Simulation summary

compound & case & theory & remark & adsorption energy of the intact molecule, negative when bound [eV] \\
\hline
amorphous Al$_2$O$_3$ surface with an OH density of 7.2 nm⁻² & HfCl4 adsorbed on a full inhibitor layer of (dimethylamino)trimethylsilane (bound by SiMe3(NMe2) + H* → SiC3H9* + C2H7N; 2.7 per nm²), less one molecule per cell,, 1.11 nm² periodic slab model & rev-vdW-DF2//r2SCAN+rVV10 & not checked against measurements; one patch of a glass that a learned potential made; the slab has a lower form & -1.58 \\
clean molybdenum (110) surface & MoCl5 adsorbed on a full inhibitor layer of CF3COOH (bound by CF3COOH → C2OF3* + O* + ½ H2; 3.9 per nm²), 1.54 nm² periodic slab model & optB88-vdW//r2SCAN+rVV10 & not checked against measurements & -0.83 \\
clean ruthenium (0001) surface & (cyclopentadienyl)tris(dimethylamido)hafnium adsorbed on a full inhibitor layer of butylphosphonic acid (bound by BuPO3H2 → PC4H10O3* + ½ H2; 5.7 per nm²), 1.57 nm² periodic slab model & optB88-vdW//r2SCAN+rVV10 & not checked against measurements; the reference layer relaxed to a lower form & -0.87 \\
amorphous HfO$_2$ surface with an OH density of 6.7 nm⁻² & tricarbonyl(1,3-cyclohexadiene)ruthenium adsorbed, 1.19 nm² periodic slab model & r2SCAN+rVV10 & not checked against measurements; one patch of a glass that a learned potential made & -1.05 \\
amorphous Si$_3$N$_4$ surface with 4.3 NH$_2$ nm⁻² and 4.3 NH nm⁻² & MoCl5 adsorbed on a full inhibitor layer of 1,2-ethanedithiol (bound by ethanedithiol + NH2* → C2H5S2* + NH3; 3.4 per nm²), 1.16 nm² periodic slab model & rev-vdW-DF2//r2SCAN+rVV10 & not checked against measurements; one patch of a glass that a learned potential made; the reference layer relaxed to a lower form; the slab has a lower form & -1.00 \\
methylated a-SiO$_2$ (SiOCH model) with 2.8 Si-CH$_3$ and 1.4 OH per nm² & bis(tert-butylimido)bis(dimethylamido)molybdenum adsorbed, 1.45 nm² periodic slab model & rev-vdW-DF2//r2SCAN+rVV10 & not checked against measurements; one patch of a glass that a learned potential made; the slab may have a lower form & -0.97 \\
pristine (100) surface of TiN & (2,4-dimethylpentadienyl)(ethylcyclopentadienyl)ruthenium adsorbed on a full inhibitor layer of trimethoxy(propyl)silane (bound by Si(nPr)(OMe)3 → SiC5H13O2* + CH3O*; 1.7 per nm²), less one molecule per cell,, 1.78 nm² periodic slab model & optB88-vdW//r2SCAN+rVV10 & not checked against measurements; its electronic state is in doubt & -1.19 \\
clean tungsten (110) surface & MoF6 adsorbed on a full inhibitor layer of 3-hexyne (bound by hexyne → C6H9* + ½ H2; 3.4 per nm²), 1.48 nm² periodic slab model & r2SCAN+rVV10 & not checked against measurements; the adsorbed precursor is ionized, so this holds only at about one per cell & -1.33 \\
clean copper (111) surface & hexafluoroacetylacetone (enol) adsorbed, 0.88 nm² periodic slab model & r2SCAN+rVV10 & - & -0.82 \\
hydroxylated m-ZrO$_2$(-111) with 4.5 bridging OH/nm² & tetrakis(dimethylamido)hafnium adsorbed on a full inhibitor layer of butanethiol (bound by BuSH + OH* → C4H9S* + H2O; 3.0 per nm²), less one molecule per cell,, 1.33 nm² periodic slab model & r2SCAN+rVV10 & not checked against measurements & -1.51 \\
OH/H-terminated Si(100)-(2×1) (one of each per dimer, all OH on the same side of the dimer row) & Mo(CO)6 adsorbed, 1.18 nm² periodic slab model & HSE06-D3(BJ)//r2SCAN+rVV10 & not checked against measurements & -0.57 \\
amorphous Ta$_2$O$_5$ surface with an OH density of 4.7 nm⁻² & trichloro(cyclopentadienyl)hafnium adsorbed, 1.27 nm² periodic slab model & optB88-vdW//r2SCAN+rVV10 & not checked against measurements; includes a surface proton's move; one patch of a glass that a learned potential made; the slab has a lower form & -2.02 \\
amorphous WO3 with 4.1 OH per nm² (a model of tungsten's native oxide) & (benzene)(1,3-cyclohexadiene)ruthenium adsorbed, 1.46 nm² cell & r2SCAN+rVV10 & not checked against measurements; one patch of a glass that a learned potential made & -0.99 \\
bare Ge(100), with buckled dimers (p(2×2)) & BCl3 adsorbed, 1.28 nm² cell & rev-vdW-DF2//r2SCAN+rVV10 & this method missed its lab check on desorption; the adsorbed molecule has a nearly broken bond & -0.79 \\
wurtzite-type CoO(0001) surface with a bridging OH coverage of 5.7 nm⁻² (model of the native oxide of Co) & MoF6 adsorbed, 1.40 nm² periodic slab model & r2SCAN+rVV10 & not checked against measurements; includes a rearrangement of the surface & -3.13 \\
amorphous TiO$_2$ surface with an OH density of 4.1 nm⁻² & tetrakis(dimethylamido)hafnium adsorbed on a full inhibitor layer of (dimethylamino)trimethylsilane (bound by SiMe3(NMe2) + H* → SiC3H9* + C2H7N; 3.4 per nm²), 1.46 nm² periodic slab model & HSE06-D3(BJ)//r2SCAN+rVV10 & not checked against measurements; one patch of a glass that a learned potential made & -0.71 \\